Formula	Space group	Case	Theory	Result
PtPd5GeSi2	Amm2	(010) surface, 5.6 Å film	r2SCAN meta-GGA	density of states within about 0.2 eV of the Fermi level 0.248 states/eV per atom
Rh2Si	Pnma	(001) surface, 11.1 Å film	HSEsol	density of states within about 0.2 eV of the Fermi level 0.436 states/eV per atom
hexagonal Ti6ZnTe2	#189	(10-10) slab, d_slab = 12.2 Å	DFT (PBEsol)	density of states within about 0.2 eV of the Fermi level 1.359 states/eV per atom
trigonal Ir2CoAl	#156	(11-20) slab, d_slab = 5.4 Å	DFT-LDA	density of states within about 0.2 eV of the Fermi level 1.339 states/eV per atom; spin polarisation near the Fermi level -22.81 %; largest spin moment on one atom 1.333 μB